With r2SCAN, we obtain for SnBe$_{2}$SiAs$_{4}$ (space group I$\bar{4}$, No. 82) a density of 4.68 g/cm³, an energy above competing phases of 14 meV/atom and a cohesive energy of 3.62 eV/atom.
Calculations on CoBaSi (space group P4/nmm, No. 129) with r2SCAN yield a density of 4.80 g/cm³, an energy above competing phases of -21 meV/atom, a cohesive energy of 4.22 eV/atom and a states at Fermi level of 0.47 per eV per atom.
With r2SCAN, we obtain for the point defect Vac$_\text{O}^{0}$ in cubic ZrBaO$_{3}$ (space group Pm$\bar{3}$m, No. 221) (O-rich limit) a formation energy of 7.01 eV.
Calculations on Sn$_{12}$CdSr$_{11}$O$_{24}$ (space group Amm2, No. 38) with HSE06+D3 yield a formation energy of -1.96 eV per atom.
With HSE06, we obtain for Pt$_{3}$FeSb$_{3}$As$_{3}$Te$_{2}$ (space group P2$_{1}$, No. 4) a calculated least direct gap of 0.59 eV and a calculated band gap with spin-orbit coupling of 0.50 eV.
Calculations on CaY7Si8Te24 (space group P312) with r2SCAN+rVV10 yield a shear modulus of 12 GPa and a Young's modulus of 31 GPa.
Calculations on CdCu$_{2}$GeO$_{4}$ (space group P2/c, No. 13) with r2SCAN yield a bulk modulus of 143 GPa.
With r2SCAN, we obtain for Sn$_{2}$RuNiEr$_{2}$SiTe (space group P4/nmm, No. 129) a volume of 21.1 Å³ per atom.
With HSE06, we obtain for CdN$_{2}$H$_{6}$F$_{2}$ (space group C2/m, No. 12) a calculated band gap of 5.30 eV.
Calculations on InSc$_{2}$N (space group P6$_{3}$/mmc, No. 194) with r2SCAN yield a net magnetic moment of 0.00 μB per atom.
With r2SCAN, we obtain for HfAc$_{2}$O$_{5}$ (space group Pnma, No. 62) a density of 8.81 g/cm³ and a cohesive energy of 7.16 eV/atom.
Calculations on Ac$_{3}$SbAsN (space group P2$_{1}$/c, No. 14) with r2SCAN+rVV10 yield a volume of 31.8 Å³ per atom.